Calculations on a (001) film of NiHfAs2 (about 13 Å thick (on the ordered crystal's own axes), with P for the outermost As) with DFT-r2SCAN yield a density of states within about 0.2 eV of the Fermi level of 0.443 states/eV per atom.
Calculations on the (110) surface of full-Heusler TiMn2Ge (space group Fm-3m) (4.1 Å film) with DFT-PBEsol (remark: doubtful) yield a density of states within about 0.2 eV of the Fermi level of 0.713 states/eV per atom, a spin polarisation near the Fermi level of -28.42 % and a largest spin moment on one atom of 2.023 μB.
With DFT (LDA), we obtain for tetragonal PtTe (space group P4₂/mmc) a density of states within about 0.2 eV of the Fermi level of 0.158 states/eV per atom and a mean Fermi velocity of 4.173 10⁵ m/s.
Calculations on the (100) surface of orthorhombic Ni₅Ge (space group Cmmm) (3.5 Å thick film) with DFT-PBEsol yield a density of states within about 0.2 eV of the Fermi level of 1.515 states/eV per atom, a spin polarisation near the Fermi level of -48.85 % and a largest spin moment on one atom of 0.366 μB.
Calculations on the (100) surface of monoclinic InAgKCl₆ (space group C2) (10.4 Å thick film) with DFT (LDA) yield a density of states within about 0.2 eV of the Fermi level of 0.563 states/eV per atom.
With DFT-HSE06, we obtain for the (001) surface of tetragonal Cu₄Au₄Ge (space group I4/mmm) (7.5 Å thick film) (remark: doubtful) a density of states within about 0.2 eV of the Fermi level of 0.214 states/eV per atom.
Calculations on tetragonal Pd₂CoFe (space group I4/mmm) with DFT (LDA) yield a density of states within about 0.2 eV of the Fermi level of 0.891 states/eV per atom, a mean Fermi velocity of 2.987 10⁵ m/s, a spin polarisation near the Fermi level of -67.51 % and a largest spin moment on one atom of 2.911 μB.
Calculations on the (100) surface of monoclinic Cu₃Ag₅ (space group C2/m) (9.0 Å thick film) with DFT (LDA) yield a density of states within about 0.2 eV of the Fermi level of 0.297 states/eV per atom.
Calculations on the (100) surface of YRh3P (space group I4mm) (7.9 Å film) with DFT-r2SCAN yield a density of states within about 0.2 eV of the Fermi level of 0.517 states/eV per atom.
With DFT-PBEsol, we obtain for the (001) surface of MnCo4Ge6 (space group I-42m) (12.8 Å film) a density of states within about 0.2 eV of the Fermi level of 0.485 states/eV per atom, a spin polarisation near the Fermi level of -9.52 % and a largest spin moment on one atom of 4.118 μB.
With HSE06+D3(BJ), we obtain for a sheet of IrSnS4 (space group P2/m) (1 layer) a density of states within about 0.2 eV of the Fermi level of 0.709 states/eV per atom.
Calculations on the (11-20) surface of Mg2YPd4Al (space group R-3m) (4.5 Å film) with r²SCAN+D3(BJ) yield a density of states within about 0.2 eV of the Fermi level of 0.511 states/eV per atom.
With DFT-PBEsol, we obtain for the (101) surface of tetragonal Sn₃Y₄La₂O₂ (space group I4/mmm) (13.7 Å thick film) a density of states within about 0.2 eV of the Fermi level of 0.689 states/eV per atom.
Calculations on the (110) surface of Cs2TaBr6 (space group Fm-3m) (7.5 Å film) with rev-vdW-DF2 yield a density of states within about 0.2 eV of the Fermi level of 1.320 states/eV per atom.
With DFT-r2SCAN, we obtain for the (100) surface of CoSe2 (space group C2/m) (8.8 Å film) a density of states within about 0.2 eV of the Fermi level of 0.595 states/eV per atom.
With DFT-r2SCAN, we obtain for the (11-20) surface of V4C3 (space group R-3m) (5.8 Å film) a density of states within about 0.2 eV of the Fermi level of 0.699 states/eV per atom.
Calculations on the (0001) surface of rhombohedral Sn₃Ni₂ (space group R3̄c) (10.9 Å thick film) with DFT-HSE06 yield a density of states within about 0.2 eV of the Fermi level of 0.457 states/eV per atom.
With DFT-PBEsol, we obtain for the (10-10) surface of YSc3Ni4 (space group R-3m) (5.1 Å film) a density of states within about 0.2 eV of the Fermi level of 0.817 states/eV per atom.
With DFT-r2SCAN, we obtain for the (11-20) surface of BaLaZn2Si2 (space group P-3m1) (4.2 Å film) a density of states within about 0.2 eV of the Fermi level of 0.798 states/eV per atom.
Calculations on the (010) surface of monoclinic InPt₂Ba₂ (space group C2/c) (9.3 Å thick film) with r²SCAN+D3(BJ)-ATM yield a density of states within about 0.2 eV of the Fermi level of 0.513 states/eV per atom.
With DFT-PBEsol, we obtain for trigonal NiRu (space group P3m1) a density of states within about 0.2 eV of the Fermi level of 1.302 states/eV per atom.
Calculations on the (100) surface of MoSi2-type AlAu₂ (8.3 Å thick film) with HISS yield a density of states within about 0.2 eV of the Fermi level of 0.251 states/eV per atom.
With DFT-PBEsol, we obtain for the (100) surface of tetragonal Ga₃Co (space group P4₂/mnm) (12.4 Å thick film) a density of states within about 0.2 eV of the Fermi level of 0.532 states/eV per atom.
With DFT-PBEsol, we obtain for the (100) surface of Pd2Au3Sn2 (space group C2/m) (4.6 Å film) a density of states within about 0.2 eV of the Fermi level of 0.550 states/eV per atom.